Simulation summary

crystal	space group	system	functional	remark	result
F on Sb's site in free-standing monolayer antimonene (buckled honeycomb)	-	-	r2SCAN+rVV10	depends on the cell's size; the same atoms are lower as another defect; not checked against measurements	formation energy when neutral (from F2 gas and solid Sb) -1.81 eV; formation energy when neutral (with Sb from the monolayer itself and the rest from the elements) -1.62 eV
SiO2(101) (α-cristobalite, 4.9 single silanols/nm²)	-	band of the Si-O stretch of OH bonded to Hf and Si (one mode per cell) at the reacting site before the step O-HfI3* + NH3 → O-HfI2(NH2)* + HI (earlier: HfI4 binds at O-H and loses I as HI), 1.6 nm² per periodic cell	rev-vdW-DF2	such values missed their lab check in r2SCAN+rVV10; less sure, as it couples to atoms that were held	harmonic wavenumber 789 cm-1
C vacancy with added 2 H near the interface of SiO2 on the polar faces of 4H-SiC	-	interface 1 (SiO2 on the silicon face, (0001), of 4H-SiC), 3.8 Å into the 4H-SiC	HSE	one site in one model; not checked against measurements	binding energy (positive if bound) relative to 2 separate atoms of interstitial H 7.0 Å into the 4H-SiC (Fermi level at the VBM of 4H-SiC) 1.51 eV; binding energy (positive if bound) relative to 2 separate atoms of interstitial H 7.0 Å into the 4H-SiC (Fermi level at mid-gap of 4H-SiC) 4.68 eV; binding energy (positive if bound) relative to 2 separate atoms of interstitial H 7.0 Å into the 4H-SiC (Fermi level at the CBM of 4H-SiC) 1.85 eV
clean TiN(100) slab	-	Si atom (in C3H10NSi; bonded to N and 3 C) of the adsorbed product of the step SiMe3(NHSiMe3) → SiMe3* + NHSiMe3*, adsorbed at an areal density of 0.86/nm²	r2SCAN+rVV10	the program warned about the relaxation's electronic state; the product may have lower forms	bond length Si-N 1.71 Å; bond length Si-C 1.88 Å; height above the adsorbate-free surface's top heavy atom 3.3 Å
monoclinic HfO2	P21/c	La–Ta defect pair (La_Hf–Ta_Hf), charge +1, spin 1/2, about C1 symmetry, nucleus: O with 2 Hf at 2.04 to 2.09 Å, 1 O at 2.09 Å and 1 La at 2.35 Å, with the most spin	HSE	-	net p spin on the atom (in its PAW sphere) 0.413 electrons
reaction Ir(C2H4)2(Cp)* → Ir(C2H4)(Cp)* + C2H4* on Ir(211) precovered with 7.7 NH per nm²	-	slab cell with a surface area of 1.82 nm²	RPBE//rev-vdW-DF2	an adsorbate's ring lies on the surface, and has nearly left its metal; the barrier may be too high, as the path starts above the reactants' lowest state; DFT didn't follow the whole path; the reactant is unbound in this method, so this means little	activation barrier from the adsorbed reactant 0.04 eV
a shorted capacitor of wurtzite AlN (0001) between Pt(111) electrodes	-	8 cation planes thick, fcc Pt strained to fit the film, abrupt single-domain model, with 1 N added for each outermost cation at its top interface, polarized away from the top interface, at the interface that the polarization points away from	r2SCAN+rVV10	not checked against measurements; an electrode reconstructed	areal density of contacts from the film's N to the electrode's Pt 12.0 per nm²; shortest length of contacts from the film's N to the electrode's Pt 1.95 Å; mean length of contacts from the film's N to the electrode's Pt 1.96 Å
Rh(100) with adsorbed Rh(CH2CHCH2)3	-	-	RPBE//rev-vdW-DF2	the same calculation in rev-vdW-DF2 missed its lab check on binding energies; a bond is so stretched that an adsorbate may be little more than its pieces	harmonic free energy of adsorption at 10 Pa (200 °C) -0.24 eV; harmonic free energy of adsorption at 10 Pa (300 °C) 0.05 eV; harmonic free energy of adsorption at 10 Pa (400 °C) 0.34 eV
reaction Cu(P(CH3)3)(acac)* → Cu(P(CH3)3)* + acac* on Al-terminated θ-CuAl2(001) precovered with 16.4 H per nm²	-	1.83 nm² cell, acac: acetylacetonate	RPBE//rev-vdW-DF2	the surface itself rearranges; a bond is so stretched that an adsorbate may be little more than its pieces; the layer rearranges into a higher form than its reference, and a lower one may exist; an adsorbed state may be short-lived; it may split as it lands; may include a further rebuilding of the surface; further bonds break past the saddle; the reactant is unbound in this method, so this means little	activation barrier from the adsorbed reactant 0.05 eV
reaction Ru(dmpd)2* → Ru(CH3C(CH)CHC(CH2)CH3)(dmpd)* + H* on Ru(0001)	-	dmpd: 2,4-dimethylpentadienyl	rev-vdW-DF2	this method puts whole depositions too far uphill	reaction energy (each species adsorbed separately) -3.03 eV
indium zinc oxide (amorphous, 1 In per 5 Zn)	-	O atom (bonded to 1 In and 3 Zn; 2.82 Å from the defect) at two interstitial H from a split H2 (charge 0; as one H on metal and a hydroxyl; the metals nearest to either H are Zn at 1.7 Å, Zn at 1.7 Å, Zn at 2.3 Å, Zn at 2.4 Å and Zn at 2.6 Å)	r²SCAN	not checked against measurements; a learned potential made the glass; with the core hole its sign may differ	initial-state O 1s binding-energy shift (relative to its element's mean in the defect-free film) -0.13 eV; initial-state O 1s binding-energy shift (relative to the same atom without the defect) -0.01 eV
an O vacancy with added NH near the interface of orthorhombic Hf0.5Zr0.5O2(100) on amorphous SiO2	-	0.3 Å into the orthorhombic Hf0.5Zr0.5O2 from interface 1	TASK	one site in one model; a metastable level in HSE06; the passivant doesn't stay bonded at the defect; a nearby site is lower; a lower state of another sort isn't counted; includes a wider rearrangement of the stack; its depth differs with its charge; the same calculation in HSE06 missed its lab check	transition level above valence band of orthorhombic Hf0.5Zr0.5O2 (+3/+2) 1.89 eV
4H-SiC	-	Rh replacing Si, 4H polytype, charge -1, spin 1, on the hexagonal site of Si, about Cs symmetry, nucleus: Si with 4 C at 1.84 to 1.90 Å, 3.1 Å from the atom with the most spin, mean of 2 alike	HSE	the ground state is unsure; the isotropic part lacks core polarization	isotropic ²⁹Si hyperfine coupling a -11.1 MHz; axial ²⁹Si hyperfine coupling b (A∥ = a + 2b) -0.59 MHz
Ru-site Zn in amorphous Ru50Ti50	-	site-averaged	r²SCAN	this method missed its lab check; a learned potential made the glass; sites were chosen for an easy hop of the host's atom	activation energy of the vacancy hop relative to Ru's own (barrier difference less binding) -0.15 eV
m-ZrO2	-	Nb–F defect pair (Nb_Zr–F_i), charge +1, spin 1/2, about C1 symmetry, nucleus: Nb with 7 O at 1.91 to 2.33 Å, part of the defect, 3.91 Å from the atom with the most spin	PBEsol on HSE06 geometries	transition-metal guests' couplings missed their lab check; a lower, rearranged state exists	isotropic ⁹³Nb hyperfine coupling a 1.38 MHz; axial ⁹³Nb hyperfine coupling b (A∥ = a + 2b) 0.33 MHz
RuO3* → RuO2* + O* on Al/Ru-terminated RuAl(110)	-	-	harmonic transition-state theory on optB88-vdW//rev-vdW-DF2	the same calculation in rev-vdW-DF2 missed its lab check on barriers; the barrier may be far too high, as the top wasn't joined to the reactant; no saddle, as the path falls straight to the products	log10 of the forward rate constant in s⁻¹ (200 °C) 8.6; log10 of the forward rate constant in s⁻¹ (300 °C) 9.2; log10 of the forward rate constant in s⁻¹ (400 °C) 9.7; log10 of the backward rate constant in s⁻¹ (300 °C, per site at unit coverages) 3.7; log10 of the reaction probability per collision from the gas (300 °C) 0.0
gas-phase reaction between In(CH3)3 and atomic Br yielding In(CH2)(CH3)2 and HBr by abstraction	-	-	ωB97X-D3(BJ)	-	reaction entropy at 298 K and 1 bar 29.2 J/(mol K); zero-point contribution to the reaction enthalpy -17.3 kJ/mol
(10-10) surface of AlN, capped with one NH2 per top-layer Al and one H per top-layer N, after uptake of 6.5 HF per nm²	-	removal of one surface atom as AlF3(g), 0.93 nm² slab cell	HSE06//r2SCAN+rVV10	not checked against measurements; an upper bound	removal energy (at the easiest site found, with any ligands taken from the surface) 3.76 eV
W(CO)6 adsorbate on the clean (0001) surface of titanium	-	non-dissociative adsorption, θ = 0.84 nm⁻²	vdW-DF2	-	shortest bond from adsorbate W to surface Ti 2.79 Å
CoSi2	Fm-3m	vacancy-mediated K diffusion, occupying the Si lattice site, associated with a missing Si atom	optB86b-vdW on r2SCAN geometries	not checked against measurements; the host rearranges differently round the pair and the lone vacancy	solute-vacancy binding energy (positive if they attract) 3.50 eV
the aqueous equilibrium [NiI(H2O)5]⁺ + I⁻ ⇌ [NiI2(H2O)4] + H2O	-	-	r2SCAN-D4/SMD//B3LYP-D4 with 12 explicit outer waters	the same calculation in ωB97M-V/SMD missed its lab check; the method's mean absolute error on like measurements is 2.9 log units	log10 of the binding constant at 25 °C -2.5
a-InGaZnO (In:Ga:Zn = 2:1:3)	-	In atom (with a share of the trapped electrons; neighbours O at 2.23, 2.25, 2.32 and 2.40 Å; nearest metal Zn at 2.98 Å; 1.75 Å from the defect) at an O vacancy holding one H (charge -1; as H on metal; the missing O was bonded to 2 In and 2 Zn; nearest metals Zn at 1.5 Å, In at 1.7 Å, Zn at 2.1 Å, In at 2.5 Å and In at 3.5 Å)	r²SCAN	not checked against measurements; a learned potential made the glass; it may ionize in a larger cell; metals trap two of the electrons, and in HSE06 such forms are almost never as stable as charge +1; without the cell's charged background, about 0.2 eV higher per unit of positive charge; with the core hole its sign may differ	initial-state In 1s binding-energy shift (relative to its element's mean in the defect-free film) 0.19 eV; initial-state In 1s binding-energy shift (relative to the same atom without the defect) -0.23 eV
Ta_4 supported on β-Si3N4 (10-10) with 4.5 NH2 per nm² and 4.5 NH per nm²	-	energetically best arrangement flat on the substrate	r2SCAN+rVV10	may include a change of the surface itself; the flat form isn't level	shortest Ta-Ta distance within the cluster 2.43 Å; shortest distance to a surface H atom 2.16 Å; net Bader charge on the cluster 0.40 e; net Hirshfeld spin moment on the cluster 0.1 μB; adhesion energy against the free cluster frozen in this shape (positive if bound) 3.91 eV
Pca2₁ Hf0.5Zr0.5O2 with 3.12% Ba on cation sites, compensated by vacancies on 1.56% of O sites	-	polar-phase (111) in-plane lattice, ε_∥ = +3%, this phase in its lowest-energy epitaxial orientation, single quasirandom Zr16Hf15BaO63 supercell	r²SCAN	not checked against measurements	shortest edge of the pseudocubic cell 5.123 Å; middle edge of the pseudocubic cell 5.152 Å; longest edge of the pseudocubic cell 5.364 Å
amorphous Al2O3 on bixbyite In2O3(001)	-	Fe on In's site with added H (charge +1; spin moment 5 μB; 3.8 Å into the bixbyite In2O3 from the interface; nearest its centre are Fe at 1.1 Å, H at 1.1 Å and O at 1.3 Å) in a stack	PBEsol on HSE06 geometries	atoms' shifts narrowly missed their lab check; one small model of the interface	initial-state O 1s binding-energy shift caused by the defect (one atom 3.9 Å from the defect's centre) 0.35 eV; initial-state O 1s binding-energy shift caused by the defect (one atom 4.0 Å from the defect's centre) 0.29 eV; initial-state In 3d binding-energy shift caused by the defect (one atom 4.1 Å from the defect's centre) 0.25 eV; initial-state In 3d binding-energy shift caused by the defect (one atom 4.2 Å from the defect's centre) 0.29 eV
wurtzite BeO	P63mc	Sr on Be's site	r2SCAN with HSE06 band edges + a polaron self-interaction correction	the carriers may be the host's own; the host's gap may be too narrow	transition level above valence band (+1/0) 1.50 eV; transition level below conduction band (+1/0) 8.06 eV
shorted Hf0.5Zr0.5O2-based FeCAP (Pca21 phase, (111) orientation) with Pt(111) electrodes	-	6 cation planes thick, ordered alloy, fcc Pt strained to fit the film, abrupt single-domain model, polarization counted from cubic fluorite, with Nb in place of all the outermost cations and 1/2 O added for each outermost cation at its top interface, polarized toward the top interface	PBEsol on r2SCAN+rVV10 geometries	not checked against measurements; an electrode reconstructed; rough, as the potential in the film isn't linear; the film became distorted at an interface; an electrode reconstructed in the reference capacitor	shift of the top interface's electron barrier from the stoichiometric interface's -0.41 eV
otherwise clean Ge(001)-(2×1) surface	-	reaction CH3* → CH2* + H* (decomposition of an adsorbed fragment; the group's H moves to a surface Ge atom that is three or more bonds from its site) at the two atoms of one dimer (Ge-CH3 and Ge-H), in-plane supercell area 2.56 nm²	rev-vdW-DF2//r2SCAN+rVV10	not checked against measurements	reaction energy (to the product, at the best site found) 0.77 eV
Pca2₁ Hf0.5Zr0.5O2 with 3.12% Sr on cation sites, compensated by vacancies on 1.56% of O sites	-	uniform switching through the tetragonal structure, (111) film, ε_biax = +2%, one quasirandom Zr16Hf15SrO63 cell	r²SCAN	not checked against measurements; the tetragonal structure is no minimum here, so the path may pass by others	switching barrier 34.5 meV per formula unit; energy of the reversed state relative to the start, with the dopants left in place 15.2 meV per formula unit; spontaneous polarization (half the charge switched along c) 40.1 μC/cm²
hydroxylated β-Ga2O3(010), with 5.8 terminal OH and 5.8 bridging OH per nm²	-	reaction O-In(acac)2* + H2O → O-In(OH)(acac)* + Hacac (co-reactant's ligand exchange; following O-H* + In(acac)3 → O-In(acac)2* + Hacac; the grafted In is bonded to one O and two OH of the surface), 1.37 nm² cell	r2SCAN+rVV10	the reference surface relaxed to a lower form	zero-point correction to the activation barrier (from the adsorbed state) -0.11 eV; zero-point correction to the transition-state energy (relative to the separated reactants) 0.03 eV; zero-point correction to the adsorption energy before reaction 0.14 eV; zero-point correction to the reaction energy (from the separated reactants to the separated products) 0.10 eV
aqueous-phase Si–O bond-breaking reaction between H3PO4 and Si(OH)3-OH	-	associative pathway, 2 additional explicit waters, etchant concentration 1 mol/L	PBE0-D3(BJ)/SMD//B3LYP-D4	this method missed its lab check	Gibbs energy of the product complex relative to the separated reactants (25 °C) 2.7 kJ/mol
F/Si(100)-(2×1) with F-Si-Si-F dimers	-	etch step (*Si)2(*SiF)SnF + HF(g) → (*Si)2SnF2 + *SiHF (HF breaking the Sn-Si dimer bond; Sn in place of the reacting Si atom), A_cell = 1.18 nm²	transition-state theory on HSE06-D3(BJ)//r2SCAN+rVV10	r2SCAN+rVV10 missed its lab check on barriers	log10 of the rate constant of crossing the barrier in s⁻¹ (from the adsorbed state, 25 °C) -11.2; log10 of the rate constant of crossing the barrier in s⁻¹ (from the adsorbed state, 250 °C) -0.8; log10 of the rate constant of crossing the barrier in s⁻¹ (from the adsorbed state, 600 °C) 4.8